DFT results

- diamond (carbon), nitrogen at an interstitial site (N(i)), net charge -1 e: HSE06 (partly with r2SCAN force constants) + T-matrix (remark: not checked against measurements; from a small supercell, whose images affect the defect strongly) lowest phonon scattering resonance frequency (sharp or broad) from phase-shift analysis 9.9 THz
- monoclinic gallium oxide, hydrogen at an interstitial site (H(i)), net charge +1 e: PBEsol (partly with r2SCAN force constants) + T-matrix (remark: not checked against measurements; the defect's scattering is probably a little low; a charged defect's resonance can depend on the cell's size; rough, as an atom is too loosely held to be harmonic) lowest phonon scattering resonance frequency (sharp or broad) from phase-shift analysis 2.1 THz
- 3C-silicon carbide, lead-on-silicon substitution (Pb(Si)), uncharged: PBEsol (partly with r2SCAN force constants) + T-matrix (remark: not checked against measurements; from a small supercell, whose images affect the defect strongly) lowest phonon scattering resonance frequency (sharp or broad) from phase-shift analysis 3.3 THz
- zinc blende gallium arsenide [F-43m, No. 216], bismuth-on-arsenic substitution (Bi(As)), uncharged: HSE06 (partly with r2SCAN force constants) + T-matrix (remark: not checked against measurements) lowest phonon scattering resonance frequency (sharp or broad) from phase-shift analysis 1.7 THz
- zinc blende indium phosphide, gold-on-indium substitution (Au(In)), net charge -2 e: PBEsol (partly with r2SCAN force constants) + T-matrix (remark: not checked against measurements; the defect's scattering is probably a little low; a charged defect's resonance can depend on the cell's size) lowest phonon scattering resonance frequency (sharp or broad) from phase-shift analysis 1.2 THz
- β-silicon nitride [P6_3/m, No. 176], sodium at an interstitial site (Na(i)), net charge +1 e: r2SCAN + T-matrix (remark: not checked against measurements; the defect's scattering is probably a little low; a charged defect's resonance can depend on the cell's size; this method makes the pure crystal's conductivity far too high; rough, as an atom is too loosely held to be harmonic) lowest phonon scattering resonance frequency (sharp or broad) from phase-shift analysis 0.80 THz
- ZnInGaO4 [R3m], Pb on Zn's site, ordered model, charge +2: PBEsol (partly with r2SCAN force constants) + T-matrix (remark: not checked against measurements; the defect's scattering is probably a little low; a charged defect's resonance can depend on the cell's size; the real, disordered material conducts heat much less well) lowest phonon scattering resonance frequency (sharp or broad) from phase-shift analysis 2.1 THz
- zinc-blende GeSi [F-43m], Ca on Ge's site, ordered model, charge -2, Ca relaxed off the site: HSE06 (partly with r2SCAN force constants) + T-matrix (remark: not checked against measurements; from a small supercell, whose images affect the defect strongly; the real, disordered material conducts heat much less well) lowest phonon scattering resonance frequency (sharp or broad) from phase-shift analysis 1.9 THz
- BN [F-43m], interstitial Zn, charge +2: r2SCAN + T-matrix (remark: not checked against measurements; the defect's scattering is probably a little low; a charged defect's resonance can depend on the cell's size) lowest phonon scattering resonance frequency (sharp or broad) from phase-shift analysis 4.9 THz